Ga5Al3Si4O20 (No. 1) / HSE06 hybrid DFT (remark: doubtful: it includes the strain energy of another functional's geometry) / mixing energy relative to Al2SiO5 and Ga2SiO5 in the Pnnm structure: 4.185 meV/atom